compound, symmetry, case, method, remark, result
CdZn5O6, P3m1, "Cu substituting for Zn (site 1 of 5), 1 in 15", DFT-PBEsol, -, total magnetic moment per cell 1.04 μ_B; maximum site-projected spin moment 0.546 μ_B
SnGeSi, C2/m, "(001) surface plane, 5.3 Å film, hydrogen-capped", PBE+D3(BJ), -, IP 4.9 eV
BaCaTi2O6, P4/mmm, -, DFT-PBEsol, -, volume 12 Å³ per atom
ordered Ge0.75Si0.25, C2/m, "(100) surface plane, 19.5 Å film, hydrogen-capped", DFT (LDA), -, IP 4.5 eV
tetratantalum hafnium pentacarbide, Immm, "neutral missing Ta atom (site 2 of 2), 30-atom cell, from the pure elements", DFT-r2SCAN, doubtful: it includes the strain energy of another functional's geometry, ΔEf 4.6 eV
ordered Al0.5In0.5N, P-4m2, -, DFT-PBEsol, -, incompressibility 166 GPa
Zr2TiSnN4Cl4, Fmm2, "nanosheet, 1 layer", DFT (LDA), doubtful: it includes the strain energy of another functional's geometry, formation energy from the elements -1.7 eV per atom
nickeline (nickel monoarsenide), P6_3/mmc, "(11-20) surface plane, 3.6 Å film", DFT-PBE, -, D(E) averaged from about 0.4 eV below to about 0.4 eV above EF 0.548 states/eV per atom